First-principles data

crystal & symmetry & case & theory & directionally averaged hole effective mass (harmonic mean) [m0] \\
\hline
La$_{2}$S$_{2}$Te & I4/mmm, No. 139 & under an applied pressure of 4 GPa & DFT (PBEsol) & 0.315 \\